Simulation summary

[GGA-PBE] theta-tantalum(III) nitride(11-20) surface, 8.8 Å film: work function = 4.51 eV [measured: TaN (phase not stated): work function = 4.3 eV (film, approximate, gate metal)]
[r²SCAN] AuZnGa, (10-10) film, about 12 Å thick (on the ordered crystal's own axes): work function = 4.68 eV
[LDA] PtCuSn2, (10-10) slab, about 11 Å thick, with Si for the outermost Sn: work function = 4.97 eV
[rev-vdW-DF2] TaWN2 (P-6m2), (11-20) surface, 5.8 Å film: work function = 4.77 eV
[GGA-PBEsol] RhAl3(11-20) surface (P-6m2, no. 187), 5.8 Å film: work function = 4.15 eV
[r2SCAN+rVV10] MnP-type NiSi (Pnma), (001) surface, 8.5 Å film: work function = 4.66 eV [measured: NiSi (Pnma): work function = 4.82 eV]
[GGA-PBEsol] NiFe(11-20) surface (P-6m2, no. 187), 6.2 Å film: work function = 4.37 eV
[r²SCAN] ZrTiSi2 (Pmn21), (010) surface, 20.3 Å film: work function = 2.52 eV
[GGA-PBE] TaAl12, (001) slab, about 8 Å thick: work function = 4.16 eV
[PBE+D3(BJ)] fluorite-type AuIn2(111) surface, 15.1 Å film: work function = 4.03 eV
[GGA-PBEsol] Ti3MoSi2C6 (C2), (100) surface, 9.7 Å film: work function = 3.96 eV
[GGA-PBE] TiTaC2(10-10) surface (R-3m, no. 166), 5.4 Å film: work function = 4.20 eV
[GGA-PBE] hcp Ru (P63/mmc), (0001) surface, 4.2 Å film: work function = 5.01 eV [measured: work function = 5.52 eV (single crystal, (0001) face, photoemission)]
[GGA-PBE] RbMo3Te3(0001) surface (P63/m, no. 176), 6.9 Å film: work function = 4.02 eV
[PBE+D3(BJ)] InSbTe3 (R3m, no. 160), nanosheet, 3 layers (remark: doubtful): work function = 4.49 eV
[GGA-PBE] vanadium(III) nitride (VN) (P63/mmc, no. 194), (10-10) surface, 4.8 Å film: work function = 4.38 eV [measured: VN (Fm-3m): work function = 2.75 eV (thermionic emission)]